1. Ca4Ag4BAs3S12 in R3, No. 146, P substituting for S (PS): the study of a defect (r²SCAN, along one configuration coordinate) room-temperature linewidth of the acceptor emission band 0.40 eV, Huang–Rhys parameter S of the defect center 15.1
2. SrCuZnGaS4 in Cc, No. 9, P substituting for S (PS): the study of a defect (r²SCAN, along one configuration coordinate) room-temperature linewidth of the acceptor emission band 0.32 eV, Huang–Rhys parameter S of the defect center 11.5
3. alpha-AgSbS2 in C2/c, Pd on Ag's site: the study of a defect (r²SCAN+rVV10, along one configuration coordinate) room-temperature linewidth of the acceptor emission band 0.37 eV, Huang–Rhys parameter S of the defect center 32.5
4. Al2Te3 in P61, No. 169, Sb substituting for Te (SbTe): the study of a defect (r²SCAN+rVV10, along one configuration coordinate) room-temperature linewidth of the acceptor emission band 0.27 eV, Huang–Rhys parameter S of the defect center 6.4
5. Li2CdSiS4 in Pmn21, No. 31, P substituting for S (PS): the study of a defect (r²SCAN+rVV10, along one configuration coordinate) room-temperature linewidth of the acceptor emission band 0.45 eV, Huang–Rhys parameter S of the defect center 13.5
6. BaSr3Te2Se2 in R-3m, Rb on Sr's site: the study of a defect (r²SCAN, along one configuration coordinate) room-temperature linewidth of the acceptor emission band 0.33 eV, Huang–Rhys parameter S of the defect center 24.1
7. CdBe3Se4 in Pna21, No. 33, As substituting for Se (AsSe): the study of a defect (r²SCAN+rVV10, along one configuration coordinate) room-temperature linewidth of the acceptor emission band 0.34 eV, Huang–Rhys parameter S of the defect center 9.2
8. RbZn3GaS5 in C2, No. 5, P substituting for S (PS): r²SCAN room-temperature linewidth of the acceptor emission band 0.38 eV
9. Ba3PtZrSe4S2 in Cc, No. 9, K substituting for Ba (KBa): the study of a defect (r²SCAN, along one configuration coordinate) room-temperature linewidth of the acceptor emission band 0.33 eV, Huang–Rhys parameter S of the defect center 16.7
10. Pb5Zr2Ti3O15 in Pmm2, No. 25, Tl substituting for Pb (TlPb): r²SCAN room-temperature linewidth of the acceptor emission band 0.60 eV
11. ordered Hg0.5Cd0.5Te in P42/m, No. 84, Sb substituting for Te (SbTe): the study of a defect (r²SCAN+rVV10, along one configuration coordinate) room-temperature linewidth of the acceptor emission band 0.31 eV, Huang–Rhys parameter S of the defect center 35.8
12. Pb2AlPaO6 in R3, N on O's site: r²SCAN room-temperature linewidth of the acceptor emission band 0.53 eV, Huang–Rhys parameter S of the defect center 15.5
13. chalcopyrite MgGeP2, Li substituting for Mg (LiMg): the study of a defect (r²SCAN, along one configuration coordinate) room-temperature linewidth of the acceptor emission band 0.26 eV, Huang–Rhys parameter S of the defect center 5.9
14. Li2BaHfS4 in I-42m, No. 121, P substituting for S (PS): the study of a defect (r²SCAN+rVV10, along one configuration coordinate) room-temperature linewidth of the acceptor emission band 0.42 eV, Huang–Rhys parameter S of the defect center 16.6